DFT results

formula & space group & theory & remark & result \\
\hline
Nb$_{3}$Mn$_{2}$FeB$_{3}$ & Cmcm, no. 63 & r2SCAN meta-GGA & - & cell volume per atom 12.1 Å^3/atom \\
Fe$_{3}$OsO$_{8}$ & P$\bar{3}$m1, no. 164 & r2SCAN+U & - & enthalpy of formation -1.37 eV per atom \\
LiTl9Mn3F24 & R3m & r2SCAN+U & - & total magnetic moment per atom 0.00 μB/atom \\
LiSr2PdH5 & Pmmm & HSE06 hybrid DFT & - & enthalpy of formation -0.55 eV per atom \\
Fe$_{2}$O(AsO$_{4}$) & C2/c, no. 15 & a study of an altermagnet's splitting in HSE06 (with r2SCAN+U's k-mesh correction) & from a coarse k-mesh & mean altermagnetic spin-splitting energy calculated with the HSE06 hybrid functional 0.140 eV \\
Lu2PbC & P63/mmc & r2SCAN meta-GGA & - & bulk modulus K 88 GPa \\
Mg$_{2}$TaPt$_{3}$ & P4/mmm, no. 123 & r2SCAN meta-GGA & - & bulk modulus K 161 GPa \\
Hg3SnF6 & C2/m & an optimally tuned hybrid (PBE-based) & - & optimally tuned short-range exact-exchange fraction 45.8 %; spread of the WF selected for tuning 3.24 Å² \\
BaPb(CO3)2 & Pm & DD-RSH-CAM with spin-orbit coupling & - & calculated excess of the smallest direct bandgap over the fundamental bandgap at the DD-RSH-CAM level 0.27 eV \\
KPt$_{3}$Ge$_{2}$ & Cmcm, no. 63 & r2SCAN meta-GGA & - & cell volume per atom 21.1 Å^3/atom \\
MnB2O4 & I-4 & GGA-PBEsol & - & frontier d-band width W 1.50 eV; largest transfer integral within the frontier d-band manifold 0.159 eV; energy spread of the frontier d-orbital levels 0.96 eV \\
Lu5IrPb4 & P4/mcc & r2SCAN meta-GGA & - & enthalpy of formation -0.54 eV per atom \\